First-principles data

r2SCAN gives ordered PtSn0.5Si0.5 (P212121, #19) a formation enthalpy of -0.61 eV atom⁻¹. r²SCANh gives LiLuMo2O8 (I-4m2, #119) a formation enthalpy of -2.52 eV atom⁻¹. r²SCAN+U gives LiCdFeF6 (P-31c, #163) a formation enthalpy of -2.72 eV atom⁻¹. r²SCAN+rVV10 predicts that CsYTe4 (P4/nbm) has a formation enthalpy of -1.13 eV atom⁻¹. r²SCAN+rVV10 gives IrP2 (P21/c) a formation enthalpy of -0.83 eV atom⁻¹. r²SCAN+U gives K2VF6 (C2/m) a formation enthalpy of -3.17 eV atom⁻¹. HSE06 predicts that CaZnO2 (I41/amd, #141) has a formation enthalpy of -2.17 eV atom⁻¹. r2SCAN predicts that GdY2H4 (R-3m, #166) has a formation enthalpy of -0.67 eV atom⁻¹. PBE gives Be5Al3B4 (I-42m) a formation enthalpy of -0.03 eV atom⁻¹. PBE predicts that HoTaO4 (P2/c) has a formation enthalpy of -3.27 eV atom⁻¹. r2SCAN gives V4InGeC2 (P-6m2, #187) a formation enthalpy of -0.49 eV atom⁻¹. r2SCAN predicts that Hf2Sn3O10 (C2/m, #12) has a formation enthalpy of -2.51 eV atom⁻¹. optB86b-vdW predicts that AcPtSb (F-43m, #216) has a formation enthalpy of -1.03 eV atom⁻¹. r2SCAN predicts that LiTi3O5 (Cm, #8) has a formation enthalpy of -3.01 eV atom⁻¹. r2SCAN predicts that Ti4Be3Si3 (Amm2, #38) has a formation enthalpy of -0.57 eV atom⁻¹. r2SCAN predicts that Sr3Sm2Si3O12 (Ia-3d, #230) has a formation enthalpy of -3.37 eV atom⁻¹.